{"compound": "interstitial H at the asymmetric 52.2° grain boundary (3 -4 0)/(2 -11 10) (Σ75) in bcc Mo", "system": "site ranked 1 of 210 from the most stable by a learned potential, 0.67 solute atoms per nm²", "method": "RPBE", "remark": "not checked against measurements", "ΔE_seg (reference: solute at its most stable site in bulk Mo, negative = favourable) [eV]": -0.87}